AuIn2 in Fm-3m, Sr substituting for In, 1 in 16
functional: PBEsol
substitution energy E_sub: -0.5 eV

PdF3 in P321, Au substituting for Pd (site 1 of 2), 1 in 9
functional: r2SCAN
substitution energy E_sub: 1.3 eV

orthorhombic GeSe, silicon-on-germanium substitution, sublattice concentration 1/16
functional: HSE06
remark: doubtful: it includes the strain energy of another functional's geometry
substitution energy E_sub: 0.5 eV

V4ZnGeC2 in P-6m2, hexagonal, sulfur-on-carbon substitution, sublattice concentration 1/8
functional: r2SCAN
substitution energy E_sub: 1.2 eV